{"compound": "wurtzite aluminium nitride", "system": "Sr_{Al} defect", "method": "DD-RSH-CAM", "nearest-neighbour distance d_NN of Sr (neighbour: N), charge +2 [Å]": 2.26, "displacement of Sr from the lattice site in charge state +2 [Å]": 0.12, "nearest-neighbour distance d_NN of Sr (neighbour: N), charge +1 [Å]": 2.29, "displacement of Sr from the lattice site in charge state +1 [Å]": 0.16, "nearest-neighbour distance d_NN of Sr (neighbour: N), charge 0 [Å]": 2.27, "displacement of Sr from the lattice site in charge state 0 [Å]": 0.15}